Computed values

According to MACE-MPA-0 (machine-learned potential), In₃Sc₅ (No. 193) has a lowest optical-branch frequency at the BZ center (negative for an imaginary mode) of 13.79 1/cm.